Calculated properties

We ran DD-PBE0 on HSE06 geometries on Re on Ga's site in InGaZnO4 in P2/m (Ga and Zn ordered in rows, charge +3, spin 1/2, about Cs symmetry, nucleus: In with 6 O at 2.14 to 2.38 Å, 3.74 Å from the atom with the most spin) and found that its quadrupole coupling eQVzz/h of ¹¹⁵In is 238 MHz and its net spin on the atom (in its Voronoi cell) is 0.005 electrons. When atomic hydrogen on chlorine-terminated silicon (100) (2×1) with one chlorine per dimer atom (coverage of 0.85 × 10¹⁴ cm⁻²) is calculated with r²SCAN+rVV10 (remark: a bond of the surface opens), the net Bader charge on the adsorbate is -0.66 e, the vacuum level shift on adsorption is -0.06 eV and the magnitude of the adsorbate's Hirshfeld spin moment is 0.00 μB. When the gas-phase dissociative ionization e⁻ + SbClBr → SbBr + Cl⁺ + 2 e⁻ is calculated with PBE0-D3(BJ)//ωB97X-D3(BJ) (remark: not checked against measurements), the thermochemical threshold energy at 0 K is 16.19 eV. When a wurtzite-phase Al0.67Sc0.33N(0001) layer between two platinum (111) contacts held at the same potential (8 cation planes thick, ordered alloy with zigzag chains of the rarer cation, fcc Pt strained to fit the film, abrupt single-domain model, with 2/3 N added for each outermost cation at its top interface, polarized toward the top interface) is calculated with r²SCAN+rVV10 (remark: not checked against measurements), the out-of-plane zero-field polarization of the structure in the film's middle (counted from the layered hexagonal structure) is 107.2 μC/cm², the electric displacement field in the film's middle is 108.4 μC/cm², the out-of-plane strain in the film's middle (relative to the bulk at the same in-plane lattice) is 0.1 % and the mean out-of-plane polar cation-anion offset in the bulk is 0.50 Å. When the reaction toluidine → C7H8N* + H* (by N-H scission; toluidine = p-toluidine) on bare copper(111) (slab cell with a surface area of 0.88 nm²) is calculated with RPBE//r²SCAN+rVV10 (remark: r2SCAN+rVV10 missed its lab check on barriers), the activation barrier (from the adsorbed state) is 1.92 eV and the transition-state energy (relative to the separated reactants) is 2.47 eV. When an In atom (with a share of the trapped electrons; neighbours O at 2.20, 2.22, 2.23 and 2.25 Å; nearest metal In at 2.91 Å; 1.82 Å from the defect) at an O vacancy holding one H (charge -1; as H on metal; the missing O was bonded to 2 In, 1 Ga and 1 Zn; nearest metals In at 1.8 Å, In at 1.9 Å, In at 2.7 Å, In at 3.3 Å and Ga at 3.6 Å) in In-Ga-Zn oxide (amorphous, 5:1:3 metal atomic ratio) is calculated with r²SCAN ΔSCF (remark: not checked against measurements; a learned potential made the glass; it may ionize in a larger cell; metals trap two of the electrons, and in HSE06 such forms are almost never as stable as charge +1; without the cell's charged background, about 0.2 eV higher per unit of positive charge), the core-level In 3d binding-energy shift (relative to its element's mean in the defect-free film) is -0.28 eV. When the second transition state in the aqueous cleavage of the In-N bond of InCl2(H2O)-NH2 (a cluster model of InN) by HCl (3 further explicit waters, etchant at 1 mol/L, its parts already together, a path on which the metal first binds the new group; at this point: In-N breaks) is calculated with B3LYP-D4/C-PCM, the In-N distance (bond to the leaving group) is 3.030 Å and the magnitude of the imaginary frequency is 139 cm-1. When the reaction O-H* + Ru(tmm)(CO)3 → O-Ru(CO)3(tmm·H)* (Ru(tmm)(CO)3 = tricarbonyl(trimethylenemethane)ruthenium) at a full inhibitor layer of aniline (bound by aniline → C6H6N* + H*; 1.4 per nm²), less one molecule per cell, on dehydrated amorphous SiO2 with 1.4 free OH groups per nm² and strained, exposed Si atoms (A = 1.45 nm², P = 10 Pa) is calculated with transition-state theory on ωB97M-V//r²SCAN+rVV10 (remark: not checked against measurements; one patch of a glass that a learned potential made; the slab has a lower form; with estimated vibrations), the Arrhenius activation energy of the reaction from the adsorbed state (250 °C) is 1.24 eV, the log10 of the rate constant of the reaction from the adsorbed state in s⁻¹ (250 °C) is 0.6, the log10 of the reverse rate constant in s⁻¹ (250 °C) is -1.9 and the log10 of the forward rate per site in s⁻¹, ignoring the reverse reaction (250 °C) is -7.0. We ran rev-vdW-DF2 with HSE06 band edges on Ti on the Al site (Ti_Al) in monoclinic ordered Sc0.125Al0.875N in Cm, #8 (ordered compound, not a random alloy, Wyckoff site 2a, 4 × N at d_avg = 1.91 Å, Δμi = 0 for every element i (relative to the pure element)) (remark: not checked against measurements) and found that its formation energy with Fermi level in mid gap is 0.10 eV and its most stable charge with Fermi level in mid gap is 1 e. When Si–O bond cleavage in Si(OSiH3)(OH)2-OSiH3 (SiO2 cluster model) by OH⁻ and N(CH3)4⁺ in aqueous solution (3 more waters included explicitly, 1 mol dm⁻³ etchant with its components already associated, proceeds associatively) is calculated with r²SCAN-D4/SMD//B3LYP-D4 (remark: this method missed its lab check), the Gibbs energy of the reactant complex relative to the separated reactants (25 °C) is -29.8 kJ/mol, the Gibbs energy of the first transition state relative to the separated reactants (Si-O forms and H transfer, 25 °C) is 28.0 kJ/mol, the Gibbs energy of the intermediate relative to the separated reactants (adduct, 25 °C) is -1.5 kJ/mol, the Gibbs energy of the second transition state relative to the separated reactants (Si-O breaks, 25 °C) is 21.1 kJ/mol and the Gibbs energy of the product complex relative to the separated reactants (25 °C) is -29.5 kJ/mol. We ran HSE06 on Au on the Hf site (Au_Hf) in o-HfO2 in Pca21, #29 (remark: spin-orbit coupling matters here, and is left out; less sure for a partly filled d or f shell; the host's gap may be too narrow) and found that its transition level above valence band (-2/-3) is 3.58 eV and its transition level below conduction band (-2/-3) is 2.49 eV. We ran r²SCAN+rVV10 on one Ni atom on free-standing pristine monolayer 1H-WSe2, at 2% biaxial tension (at the first-order saddle point of the penetration path) and found that its distance from the sheet's mid-plane is 0.00 Å, its Bader charge of Ni is -0.02 e, its Hirshfeld moment of Ni is 0.00 μB, its net spin moment is 0 μB, its shortest Ni-W distance is 2.28 Å and its shortest Ni-Se distance is 2.54 Å. We ran r²SCAN ΔSCF on r²SCAN+rVV10 geometries on a Hf atom (bonded to 4 Cl, and to 2 O of the surface) of intact adsorbed HfCl4 on hydroxylated monoclinic ZrO2(-111), with 4.5 bridging OH per nm² (coverage 0.75 per nm²) (remark: its lab check passed, but had no case like this; its calibration, in a metal, may not carry over; a bond of the surface opens; less sure for a transition metal in a compound) and found that its core-level Hf 4f7/2 binding energy (from the vacuum level of the adsorbate-free surface, calibrated to one measured line) is 21.75 eV. When oxygen vacancy near the a-SiO2/a-InGaZnO4 interface (model 2) (1.3 Å into the amorphous InGaZnO4 from interface 2, total charge 0, reaction: the O vacancy + H2 → 2 H on its cations) is calculated with r²SCAN+rVV10 (remark: one path at one site in one model; an end point may not be fully relaxed; more than one step, with one saddle converged; not checked against measurements), the reverse barrier is 1.37 eV. We ran rev-vdW-DF2 on Rh(211) slab carrying adsorbed Rh(cyclo[CCHCHCHCH]) (remark: this method missed its lab check) and found that its formation energy (against Rh(s), CH4(g) and H2(g)) is 4.49 eV. When Co(tmeda)Cl adsorbed on Co/Si-terminated CoSi(100) precovered with 15.4 Si per nm² (1.56 nm² cell, tmeda: tetramethylethylenediamine) is calculated with optB88-vdW//rev-vdW-DF2 (remark: the same calculation in rev-vdW-DF2 missed its lab check on clean surfaces; the surface itself rearranges; an adsorbed state may be short-lived; the layer is metastable), the formation energy (against Co(s), CH4(g), NH3(g), HCl(g) and H2(g)) is 2.93 eV. We ran HSE06 on r²SCAN geometries on Cu migration by the interstitial mechanism in ZrC in Fm-3m (remark: not checked against measurements; a hybrid on so coarse a k-mesh is unreliable in a metal) and found that its migration barrier (in all three dimensions) is 1.33 eV. We ran rev-vdW-DF2 on HCl/C54-TiSi2(111) (Si-terminated) and found that its zero-point energy change on adsorption is 0.02 eV, its net Bader charge on the adsorbate is -0.08 e, its work function change on adsorption (one adsorbate per 1.36 nm²) is 0.26 eV and its highest harmonic wavenumber of the adsorbate is 2537 cm-1. When a vacancy–N defect pair (Va_Si–N_C) in 4H-SiC (4H polytype, charge -1, spin 1, on the hexagonal site of C and the quasi-cubic site of Si, about Cs symmetry, nucleus: Si with 4 C at 1.84 to 1.90 Å, 1.84 Å from the atom with the most spin, mean of 2 alike) is calculated with HSE06 (remark: the isotropic part lacks core polarization), the principal ²⁹Si hyperfine value (smallest in size) is 9.97 MHz, the principal ²⁹Si hyperfine value (middle in size) is 11.7 MHz and the principal ²⁹Si hyperfine value (largest in size) is 12.3 MHz. We ran scalar-relativistic r²SCAN on an isolated neutral Ne–Tl atom pair (lowest-lying state found, unrestricted orbitals) and found that its expectation value of S² (1.2 Å apart) is 0.76, its expectation value of S² (1.3 Å apart) is 0.76, its expectation value of S² (1.4 Å apart) is 0.76, its expectation value of S² (1.5 Å apart) is 0.76, its expectation value of S² (1.6 Å apart) is 0.75 and its expectation value of S² (1.8 Å apart) is 0.75. We ran CCSD(T)//ωB97X-D3(BJ) on the vapor-phase ligand metathesis of TaF5 with SiH2I2 giving TaF4I and SiH2FI (remark: not checked against measurements) and found that its reaction enthalpy at 298 K is -7.8 kJ/mol. We ran r²SCAN-D4//ωB97X-D3(BJ) on the gas-phase dissociative electron attachment e⁻ + CHF2CF2 → C2HF3 + F⁻ (parent molecule: 1,1,2,2-tetrafluoroethyl radical) (remark: not checked against measurements) and found that its thermochemical threshold energy at 0 K is -0.54 eV. When an O vacancy with 2 N in place of 2 O beside it near the interface of amorphous Al2O3 on bixbyite In2O3(001) (in the amorphous Al2O3, 0.1 Å away from interface 1) is calculated with r2SCAN (remark: one site in one model; includes a wider rearrangement of the stack; the same calculation in HSE06 missed its lab check), the transition level above valence band of bixbyite In2O3 (+2/0) is 0.94 eV. When tetragonal Na-Bi compound NaBi in P4/mmm, #123 (r2SCAN-relaxed structure) is calculated with PBEsol + Boltzmann transport with a constant relaxation time (remark: the same calculation in r2SCAN missed its lab check on Hall coefficients for a constant mean free path; without dispersion, so weakly bound layers or chains may lie too far apart; the lattice has imaginary phonons at 295 K in one or more functionals; a component's sign depends on the scattering that is assumed; so anisotropic that a polycrystal's value can lie far from the mean), the ordinary weak-field Hall coefficient at 295 K (negative if electron-like) (field along a) is 1.24 ×10⁻¹⁰ m³/C, the ordinary weak-field Hall coefficient at 295 K (negative if electron-like) (field along c) is -0.182 ×10⁻¹⁰ m³/C and the ordinary weak-field Hall coefficient at 295 K (negative if electron-like) (averaged over directions) is 0.768 ×10⁻¹⁰ m³/C.